Simulation summary

MgCrRu₂ (P4/mmm, no. 123) by DFT-r2SCAN => slowest magnon speed 6.4 km/s